Computed values

| crystal | case | theory | remark | Bader charge of the reacting O atom at the transition state [e] | Bader charge of the reacting Si atom at the transition state [e] | Bader charge of the reacting Hf atom at the transition state [e] | Bader charge of the reacting C atom at the transition state [e] |
|---|---|---|---|---|---|---|---|
| a-HfO2 with an OH site density of 6.7 sites/nm² | reaction O-[C3H9Si]* + Hf(MeCp)2Me2 → O-Hf(MeCp)2Me* + [C3H9Si]Me (Hf(MeCp)2Me2 = dimethylbis(methylcyclopentadienyl)hafnium) at a full inhibitor layer of (dimethylamino)trimethylsilane (bound by SiMe3(NMe2) + H* → SiC3H9* + C2H7N; 2.5 per nm²), less one molecule per cell,, slab cell with a surface area of 1.19 nm² | r2SCAN+rVV10 | an unconfirmed saddle; one patch of a glass that a learned potential made | -1.52 | 2.94 | 2.23 | -0.55 |